crystal, symmetry, system, method, remark, result
BN, F-43m, "recoiling B atom, bonded to 4 N, 184-atom cell at 0 K, kicked about 3° off [110], 38° from pointing at a bonded neighbour, on a line that passes 0.1 Å from the B atom 2.5 Å ahead", r2SCAN molecular dynamics, not checked against measurements, stored defect energy after relaxation (27.1 eV PKA) 14.17 eV; stored defect energy after relaxation (32.6 eV PKA) 14.17 eV; stored defect energy after relaxation (88.7 eV PKA) 14.63 eV
uncoated beta-Ga2O3(010), -, "ordered monolayer of the thiol C18H38S (R-SH → RS* + H*, R = octadecyl, H* on a surface anion), 1.46 molecules per nm², 1 per cell", optB88-vdW on rev-vdW-DF2 geometries, "not checked against measurements; the uncoated surface has a lower, rebuilt form; includes a rearrangement of the surface", "per-molecule reaction energy ΔEr (from the uncoated surface and gaseous reactant, ΔEr < 0 favorable) -4.83 eV"